DFT results

Within DFT-r2SCAN, Pd5FeS (#123) is found to have a closest Pd–S contact distance of 2.47 Å, a closest Fe–Pd contact distance of 2.74 Å and a dNN(Pd–Pd) of 2.74 Å.
Within DFT-r2SCAN, Pd2LaSrP2 (#194) is found to have a D(EF) of 0.22 per eV per atom.
Within r2SCAN+rVV10, LiNaCs2Te2 (#115) is found to have a computed Eg (direct) of 2.78 eV and a computed energy gap including spin-orbit interaction of 2.44 eV.
Within r2SCAN+rVV10, KSeBr3 (#11) is found to have a closest Se–Br contact distance of 2.60 Å and a closest K–Br contact distance of 3.28 Å.
BiSe2 (C2/m) was studied in r2SCAN+rVV10, where its in-plane conduction-band effective mass equals 0.25 m_0, its electron DOS effective mass equals 1.0 m_0, its effective density of states for electrons at T = 300 K equals 2.6e+19 per cm³, its gap to the next-higher conduction band equals 0.11 eV, its effective mass (holes) equals 0.29 m_0 and its hole eff. mass (in-plane) equals 0.20 m_0.
CrAlS3 (#36) was studied in DFT-HSE06, where its computed Eg (direct) equals 2.44 eV.
Within r2SCAN shifted to the HSE06 gap, La2InRhO6 (P21/c) is found to have a static index of refraction (electronic only) of 2.22, an electronic contribution to the dielectric constant of 4.91, a real part of the complex refractive index at 589 nm of 2.29, a static electronic birefringence of 0.029, a birefringence (λ = 589 nm) of 0.033 and an Abbe number of 21.
Within DFT-r2SCAN, BaGe2O2N2 (#60) is found to have a rate of change of the band gap with pressure of 19.2 meV/GPa, a computed band gap volume deformation potential of -1.65 eV, a computed slope of the minimum direct gap vs. ln(V/V0) of -1.90 eV and a K of 86.1 GPa.
C14H16N2O4 (#7) was studied in r2SCAN+rVV10, where its nitrogen 2p occupation number per atom equals 3.6 and its nitrogen 2p band centre (filled states only, valence band top at zero) equals -3.67 eV.
K2Ag4Se3 (C2/m) was studied in DFT-r2SCAN, where its bulk-to-shear modulus ratio equals 2.56, its longitudinal wave speed cL equals 3.01 km s⁻¹, its vt equals 1.53 km s⁻¹, its mean sound speed equals 1.71 km s⁻¹, its Debye temperature equals 174 K and its amorphous limit of the lattice thermal conductivity equals 0.39 W/(m·K).
Ga4In9Mg11 (#65) was studied in DFT-r2SCAN, where its closest Mg–Ga contact distance equals 2.84 Å, its closest In–Ga contact distance equals 3.02 Å and its closest Mg–In contact distance equals 3.08 Å.
C13H8AuN3S2 (#5) was studied in r2SCAN+rVV10, where its gold 5d occupation number per atom equals 9.1, its gold 5d band centre (filled states only, valence band top at zero) equals -4.39 eV, its carbon 2p occupation number per atom equals 2.7, its carbon 2p band centre (filled states only, valence band top at zero) equals -4.92 eV, its nitrogen 2p occupation number per atom equals 3.7 and its nitrogen 2p band centre (filled states only, valence band top at zero) equals -4.19 eV.
Within DFT-r2SCAN, HfYLa2N4 (#10) is found to have a closest Hf–N contact distance of 2.29 Å, a closest Y–N contact distance of 2.43 Å and a closest La–N contact distance of 2.56 Å.
Sr2Cu4GaSn3 (P-4m2) was studied in DFT-r2SCAN, where its closest Cu–Ga contact distance equals 2.61 Å, its closest Cu–Sn contact distance equals 2.61 Å and its closest Sr–Sn contact distance equals 3.40 Å.
GaCu2La (#194) was studied in DFT-r2SCAN, where its D(EF) equals 0.76 per eV per atom.
Ru2PrB2 (#70) was studied in DFT-r2SCAN, where its elastic stiffness constant C44 equals 44.7 GPa, its elastic stiffness constant C55 equals 57.0 GPa and its elastic stiffness constant C66 equals 85.2 GPa.
GaMnZr (#38) was studied in DFT-r2SCAN, where its ⟨q_Bader⟩(Zr) equals 1.14 e, its ⟨q_Bader⟩(Mn) equals -0.33 e and its ⟨q_Bader⟩(Ga) equals -0.81 e.
Ga2RuLa3 (#62) was studied in DFT-r2SCAN, where its closest La–Ru contact distance equals 2.63 Å and its closest Ru–Ga contact distance equals 2.65 Å.
Fe3Mn13O32 (#12) was studied in r2SCAN+U, where its E above hull equals 120 meV/atom and its theoretical density equals 4.43 g/cm³.
CrAsS4 (#12) was studied in r2SCAN+rVV10 shifted to the HSE06 gap, where its computed absorption onset relative to the band gap equals 0.09 eV, its photon energy hν at the 10 per micron onset of direct absorption equals 1.59 eV, its absorption coefficient at 589 nm from direct transitions equals 33 per μm and its ideal solar cell efficiency for a 0.5 μm thick absorber with direct absorption only equals 18.9 %.
Within DFT-r2SCAN, AcPuO6H2 (#2) is found to have a magnitude of the Pu spin magnetic moment with spin-orbit coupling of 0.92 μB.
Within DFT-r2SCAN, Nb4AuInC2 (P-6m2) is found to have an Im ε_inter at ħω = 3 eV of 17 and an Im ε_inter at ħω = 5 eV of 11.
LuGaF6 (Fm-3m) was studied in DFT-r2SCAN, where its lutetium electric field gradient (Vzz) equals 0.00 ×10²¹ V/m², its gallium electric field gradient (Vzz) equals 0.00 ×10²¹ V/m², its fluorine electric field gradient (Vzz) equals 10.8 ×10²¹ V/m² and its F-site field-gradient asymmetry parameter equals 0.00.
Within DFT-r2SCAN, PtPd2Nb2 (#71) is found to have an E_f of -0.5 eV per atom.